Simulation summary

## H-covered Ge(001)-2×1, reaction SiCl2(g) + H* → SiHCl2* (insertion in a surface bond) at a surface Sn atom next to Ge, 2.56 nm² cell
HSE06-D3(BJ)//r2SCAN+rVV10 results
remark: not checked against measurements
energy barrier measured from the adsorbed state: 0.51 eV
transition state energy with respect to the isolated reactants: -0.44 eV
barrier for the reverse reaction: 1.90 eV

## two-atom system of uncharged C and O in free space, lowest electronic state found, relative to the separate atoms
scalar-relativistic PBE0 results
remark: not checked against measurements
pair interaction energy at an interatomic distance of 0.6 Å: 62.92 eV
pair interaction energy at an interatomic distance of 0.7 Å: 23.96 eV
pair interaction energy at an interatomic distance of 0.8 Å: 4.037 eV
pair interaction energy at an interatomic distance of 0.9 Å: -5.637 eV
pair interaction energy at an interatomic distance of 1 Å: -9.805 eV

## CH2CHCH2O adsorbate on Co(0001)
RPBE//rev-vdW-DF2 results
remark: the same calculation in rev-vdW-DF2 missed its lab check
formation energy (gas-phase references: CH4, H2O, H2): 4.13 eV

## third intermediate in the aqueous cleavage of the Si-Ge bond of SiF3-GeH3 (a cluster model of SiGe) by F⁻, 3 further explicit waters, etchant at 1 mol/L, associative path; at this point: with the bond broken and a new group on the center
B3LYP-D4/C-PCM results
length of the Si–Ge bond to the leaving group: 6.088 Å
silicon–oxygen distance in the new bond: 1.704 Å
angle between the newly bound group and the leaving group at the reaction center: 3 deg

## defect complex of an oxygen vacancy and an added nitrogen atom near the a-Al2O3/a-SiO2 heterointerface, 1.2 Å into the amorphous Al2O3 from interface 1
r2SCAN results
remark: one site in one model; not checked against measurements
N binding energy at fixed charge state q = 0 (free-atom reference, positive = bound): 6.45 eV
energy gain on capture of a free N atom (positive if bound), Fermi level at the a-Al2O3 conduction band minimum: 9.33 eV

## a-InGaZnO (In:Ga:Zn = 2:2:1), O atom (of a hydroxyl; neighbours Ga at 1.88 Å (which has 4 O), Ga at 1.96 Å (4 O); H at 0.991 Å; 0.99 Å from the defect) at interstitial H (charge +1; as a hydroxyl; nearest metals Ga at 2.4 Å, Ga at 2.4 Å, In at 2.9 Å, In at 3.1 Å and Ga at 3.1 Å)
HSE06 on r2SCAN geometries results
remark: such values missed their lab check; a learned potential made the glass
oxygen-17 quadrupolar coupling C_Q: 6.87 MHz
quadrupolar asymmetry parameter η_Q: 0.66

## reaction Ir(cyclo[CCH2CH2CHCHCH2CH2CH])(MeCp)* → Ir(MeCp)* + cyclo[CCH2CH2CHCHCH2CH2CH]* on Ir(111) precovered with 5.0 O per nm², 1.61 nm² cell
rev-vdW-DF2 results
remark: this method missed its lab check on clean surfaces' barriers; only an estimate, as no saddle converged; the clean surface's cell may differ in width; the clean surface's value is doubtful
TS energy shift, covered minus clean surface, gas-referenced: 0.95 eV

## NbO (Pm-3m), r2SCAN structure
LAK + Boltzmann transport with a constant mean free path results
remark: not checked against measurements
orbital MR (B ⊥ I, Bλ = 100 T nm, three-axis average): 1.2 %
orbital MR (B ⊥ I, Bλ = 1000 T nm, three-axis average): 31 %
relative resistivity change from orbital motion in a longitudinal magnetic field, averaged over three axes at Bℓ = 100 T nm: 0.78 %
relative resistivity change from orbital motion in a longitudinal magnetic field, averaged over three axes at Bℓ = 1000 T nm: 20 %